Computed values

formula, space group, case, theory, volume per atom [Å3/atom]
rhombohedral SnGe9, R3m, -, SCAN, 24.1
TaNb2N3, Cmcm, Cmcm order with 33% unlike pairs, PBE, 10.7
orthorhombic Mo2Ta2Ge3Si5, Amm2, -, optB88-vdW, 15.2
CaHfAg2Sn4, P4/mmm, -, PET-OMAD-S (machine-learned potential), 21.7
orthorhombic YGe3, Cmcm, -, PBEsol, 20.0
rhombohedral TiAl2BaO6, R32, -, rigid-ion Morse (force field), 11.2
trigonal Pt3Ti3Ge2Si, P3m1, +1% biaxial strain in the (0001) plane, PBE, 17.9
orthorhombic AgNaTe, Pnma, at 8 GPa, PBE, 21.9